DFT results

[DFT-r2SCAN] intermetallic SrPd5Au7 (Imm2, #44): ε2 at 0.5 eV excluding the intraband (Drude) term = 103, ε2 at 0.75 eV excluding the intraband (Drude) term = 49, ε2 at 1 eV excluding the intraband (Drude) term = 27, ε2 at 1.25 eV excluding the intraband (Drude) term = 21, ε2 at 1.5 eV excluding the intraband (Drude) term = 18, ε2 at 2 eV excluding the intraband (Drude) term = 14
[r2SCAN with spin–orbit coupling] AlSiS (R-3m): valence-band spin splitting Δv = 0.00 meV, spin-splitting parameter α of the valence band = 0.00 eV Å, spin-orbit-induced spin splitting in the conduction band = 0.00 meV, linear spin-splitting coefficient of the conduction band = 0.00 eV Å
[DFT-r2SCAN] intermetallic Ca3LaMg2 (Pmc2_1, #26): per-atom electron population of the occupied La(5d) states = 2.9, EF-referenced center of mass of the occupied La 5d partial DOS = -0.85 eV, per-atom electron population of the occupied La(4f) states = 0.1, EF-referenced center of mass of the occupied La 4f partial DOS = -0.47 eV
[r2SCAN+rVV10] MnSbSe2Cl (C2/m, #12): principal EFG component Vzz at the Sb site = -16.7 ×10²¹ V/m², asymmetry parameter of the electric field gradient at Sb = 0.09, magnitude of the Sb quadrupole coupling constant = 219 MHz, highest ν_NQR(Sb) = 65.5 MHz, principal EFG component Vzz at the Cl site = -6.06 ×10²¹ V/m², asymmetry parameter of the electric field gradient at Cl = 0.78
[DFT-r2SCAN] MnSiB (P21/m): principal EFG component Vzz at the B site = -0.90 ×10²¹ V/m², asymmetry parameter of the electric field gradient at B = 0.63, magnitude of the B quadrupole coupling constant = 0.880 MHz, highest ν_NQR(B) = 0.468 MHz
[DFT-r2SCAN] intermetallic Y5Pt4 (Pnma, #62): mean Bader effective charge QB of Y = 1.69 e, mean Bader effective charge QB of Pt = -2.12 e
[DFT-r2SCAN] CrAs4 (C2/c) (remark: metallic, and in good metals electrons carry most of the heat): ratio of bulk to shear moduli (K/G) = 1.17, longitudinal sound velocity vL = 4.59 km/s, transverse speed of sound = 2.90 km/s, average acoustic velocity = 3.19 km/s, ΘD = 349 K, κ_min = 0.78 W/(m·K)
[r2SCAN+rVV10 shifted to the HSE06 gap] C16H12Br2N4O (Fdd2): RI at 589 nm (along a) = 1.99, nb(589 nm) = 2.18, refractive index nc at 589 nm = 1.77